Computed values

Crystal  Symmetry  Case  Functional  Remark  Result  expt.
Pb4SeS3  -  sheet  PBE  doubtful  ionisation energy 6.7 eV  -
(0001) Ru9Nb2Ta surface  P-3m1  13.3 Å film  MACE-MPA-0 (machine-learned potential)  -  surface energy γ 2.2 J/m2  -
(010) AlGaInAs3 surface  Imm2  10.3 Å film  WC  -  EA 4.1 eV  -
GaRu3  P6_3/mmc  Si substitutional on Ga, 1 in 6  SevenNet-0 (machine-learned potential)  -  energy of substitution -0.7 eV  -
Hf2TaC3  I4/mmm  (001) surface, 6.8 Å film  PBE  doubtful: it includes the strain energy of another functional's geometry  surface energy γ 1.7 J/m2  -
Al2Ga2In3ScO12  R3  -  PW91  -  electron effective mass m* 0.26 m_e  -
CdSrNa2Sb2  Pmc2_1  neutral Sb vacancy (next to 2 Cd, 6 Na and 1 Sr), 24-atom cell, from the pure elements  r2SCAN+rVV10  doubtful: it includes the strain energy of another functional's geometry  defect formation enthalpy ΔHf 2.4 eV  -
Zn3Cd2MgO6  P3m1  -  PBE  -  elastic stiffness coefficient c13 83.22 GPa; elastic stiffness coefficient c33 188.3 GPa; elastic stiffness coefficient c44 25.66 GPa  -
SnSi4C5  Cm  neutral C vacancy (site 4 of 5), 30-atom cell, from the pure elements  r²SCAN  doubtful: it includes the strain energy of another functional's geometry  defect formation enthalpy ΔHf 5.0 eV  -
Ti2ZrHfO8  P2  -  PBE  -  mixing energy relative to ZrTiO4 and HfTiO4 in the P2/c structure 0.395 meV per atom  -
titanium dioxide (TiO2)  Pnma  -  PBE  -  lattice parameter along the a axis 5.977 Å; unit-cell parameter b 3.771 Å; unit cell dimension c 9.052 Å  -
ScGeSbTe4  R3m  neutral Te vacancy (next to 3 Sb and 3 Sc), 28-atom cell, from the pure elements  LDA  doubtful: it includes the strain energy of another functional's geometry  defect formation enthalpy ΔHf 2.9 eV  -
(010) SnGeO4 surface  P2_1/c  9.4 Å film  PBEsol  doubtful: it includes the strain energy of another functional's geometry  surface energy γ 1.1 J/m2  -
CdMg  P3m1  Li substitutional on Mg (site 2 of 3), 8.33% Li  PBE  -  N(E) within ~0.4 eV of EF 0.370 states/eV per atom  -
α-vanadium(V) oxide  Pmmn  neutral O vacancy (3-fold site), 28-atom cell  PBE+D3(BJ)  -  mean outward NN displacement Δr around the defect -0.060 Å; largest displacement of a host atom 2.682 Å  -
(10-10) wurtzite aluminum phosphide surface  -  6.7 Å film  vdW-DF-cx  -  ionisation energy 5.8 eV  -
GeSb2Se2Te2  R3m  two-dimensional crystal, 1 layer  PBE  doubtful  ionisation energy 5.7 eV  -
Na2O6IBr  P2_1  -  PBE  doubtful: it includes the strain energy of another functional's geometry  ΔEf -0.7 eV atom⁻¹  -
(110) In2BrI surface  Amm2  9.8 Å film  optB88-vdW  -  calculated direct band gap 1.852 eV  -
MoTaS2Se2  P3m1  neutral Ta vacancy, 24-atom cell  LDA  doubtful  N(E) within ~0.4 eV of EF 0.245 states/eV per atom  -
zincblende germanium carbide  -  -  PBE  -  VRH shear modulus G 146.1 GPa; Young's modulus (Voigt–Reuss–Hill average) 343.7 GPa; elastic stiffness coefficient c11 314.5 GPa; elastic stiffness coefficient c12 108.1 GPa; elastic stiffness coefficient c44 184.4 GPa; polycrystalline Poisson's ratio ν (Hill average) 0.176  -
boron nitride (BN)  F-43m  -  PBE0  -  calculated band-gap energy 6.5 eV  band gap 6.4 eV (cubic)
(010) AlIn2ScN4 surface  Cm  8.5 Å film  r²SCAN  -  ionisation energy 5.0 eV  -
(11-20) CdMgSe2 surface  P3m1  8.6 Å film  HSE06@PBE  -  EA 3.8 eV  -
α-cesium chloride  -  neutral Cs vacancy, 32-atom cell, Cl-rich  MACE-MPA-0 (machine-learned potential)  -  defect formation enthalpy ΔHf -0.8 eV  -
TaNb3AsP3  Cm  (010) surface, 8.4 Å film  PBE  -  work function 4.6 eV  -
titanium monosilicide (TiSi)  Cmmm  (100) slab, 9.0 Å film  r²SCAN  -  surface energy γ 1.7 J/m2  -
(010) Sn2GeSeTe2 surface  P2_1/m  8.7 Å film  PBE  -  EA 4.0 eV  -
SnGe2Si7C2  Cm  -  PBEsol+D3(BJ)  doubtful: it includes the strain energy of another functional's geometry  mixing energy relative to Ge3Si7C2 and Sn3Si7C2 in the Cm structure 28.75 meV per atom  -
Sn2CdMgO6  R3  Ga substitutional on Sn (site 1 of 2), 1 in 8  vdW-DF-cx  -  calculated maximum gap around the Fermi energy 1.739 eV; calculated energy gap between occupied and unoccupied states 0.000 eV  -
(100) SnZrSr2O6 surface  P4/mbm  5.8 Å film  HSE03  -  EA 2.4 eV  -
(111) bcc iron surface  -  12.1 Å film  EAM (force field)  -  surface energy γ 1.9 J/m2  Fe (Im-3m): mean surface energy 2.1 J/m² (generally measured just below the melting point)